First-principles data

We ran PBEsol on HSE06 geometries on the C-Be pair (CO–BeGa) in β-Ga₂O₃ [C2/m, monoclinic] (charge 0, spin 1/2, on the Ga site with 4 O at a mean 1.84 Å and the O site with 3 Ga at a mean 1.87 Å, about C1 symmetry, nucleus: Ga with 4 O at 1.81 to 2.01 Å, 2.83 Å from the atom with the most spin) (remark: this charge is never the stable one; the isotropic part lacks core polarization) and found that its isotropic ⁶⁹Ga hyperfine coupling a is 118 MHz and its axial ⁶⁹Ga hyperfine coupling b (A∥ = a + 2b) is 7.54 MHz.
When Mg on Ga's site next to Mn on Ga's site in wurtzite GaN [P63mc] (charge +1, spin 1, about Cs symmetry, nucleus: Ga with 4 N at 1.92 to 2.03 Å, 3.2 Å from the atom with the most spin, mean of 2 alike) is calculated with r2SCAN on HSE06 geometries (remark: the isotropic part lacks core polarization; in a test radical the isotropic part was over 25% off the all-electron value), the isotropic ⁶⁹Ga hyperfine coupling a is 27.2 MHz and the axial ⁶⁹Ga hyperfine coupling b (A∥ = a + 2b) is 2.14 MHz.